First-principles data

MnFeSi2 (No. 123) / PBEsol / electronic density of states near the Fermi level (within about 0.2 eV): 0.777 states/eV per atom / Fermi-surface average of vF: 3.268 10⁵ m/s / arithmetic mean of the Voigt and Reuss shear moduli: 123.6 GPa / Young's modulus E in the Hill approximation: 319.1 GPa / elastic tensor component C11: 416.2 GPa / elastic tensor component C12: 169.7 GPa
Co3Rh2PtNi2 (No. 8) / HSE06 / electronic density of states near the Fermi level (within about 0.2 eV): 0.387 states/eV per atom / spin polarization around the Fermi energy: -40.54 % / largest atomic spin magnetic moment: 2.268 Bohr magnetons
Ni (No. 166) / r2SCAN / electronic density of states near the Fermi level (within about 0.2 eV): 1.067 states/eV per atom / Fermi-surface average of vF: 3.069 10⁵ m/s / spin polarization around the Fermi energy: -72.97 % / arithmetic mean of the Voigt and Reuss shear moduli: 104.1 GPa / Young's modulus E in the Hill approximation: 268.8 GPa / elastic tensor component C11: 380.4 GPa; vs observed: Ni (fcc, Fm-3m): shear modulus = 76 GPa, Young's modulus = 207 GPa (average)
FeMnPtAu5 (No. 25) / rev-vdW-DF2 / electronic density of states near the Fermi level (within about 0.2 eV): 0.656 states/eV per atom / spin polarization around the Fermi energy: -47.16 % / largest atomic spin magnetic moment: 3.841 Bohr magnetons
V2S3Se (No. 156), with the lattice vectors of Cr2S3Se / rev-vdW-DF2 / electronic density of states near the Fermi level (within about 0.2 eV): 0.790 states/eV per atom / spin polarization around the Fermi energy: -3.47 % / largest atomic spin magnetic moment: 0.504 Bohr magnetons
FeSi2 (No. 225), (111) plane strained biaxially by +0.5% / WC / electronic density of states near the Fermi level (within about 0.2 eV): 0.865 states/eV per atom / Fermi-surface average of vF: 4.082 10⁵ m/s
Ta2WMoN4 (No. 156), pressurized to 4 GPa / TPSS / electronic density of states near the Fermi level (within about 0.2 eV): 0.300 states/eV per atom
Ta2GaC MAX phase (P63/mmc), +2.25% uniaxial strain along [1-100] / r2SCAN / electronic density of states near the Fermi level (within about 0.2 eV): 0.384 states/eV per atom / strain-induced change in total energy: 5.671 meV/atom / uniaxial stress σ (positive in tension): 5.358 GPa
Fe2C (No. 140) / LDA / electronic density of states near the Fermi level (within about 0.2 eV): 1.250 states/eV per atom / spin polarization around the Fermi energy: -6.22 % / largest atomic spin magnetic moment: 1.257 Bohr magnetons
Hf2RhCu3Al2 (No. 156) / HSE06 / electronic density of states near the Fermi level (within about 0.2 eV): 0.407 states/eV per atom
PbHg4S3Se2 (No. 12) / LDA / electronic density of states near the Fermi level (within about 0.2 eV): 0.120 states/eV per atom
Cu2In3Sn2 (No. 12) / r2SCAN / electronic density of states near the Fermi level (within about 0.2 eV): 0.392 states/eV per atom
Ru2NiGeSi2 (P4/mmm) / rMS-RPBEl / electronic density of states near the Fermi level (within about 0.2 eV): 0.328 states/eV per atom
Ta3Au (No. 65), pressurized to 8 GPa / LDA / electronic density of states near the Fermi level (within about 0.2 eV): 0.687 states/eV per atom / Fermi-surface average of vF: 4.475 10⁵ m/s
V3PdCu (No. 107) / PBEsol / electronic density of states near the Fermi level (within about 0.2 eV): 0.885 states/eV per atom
HfNi7 (No. 187) / PBEsol / electronic density of states near the Fermi level (within about 0.2 eV): 1.573 states/eV per atom / spin polarization around the Fermi energy: -39.54 % / largest atomic spin magnetic moment: 0.277 Bohr magnetons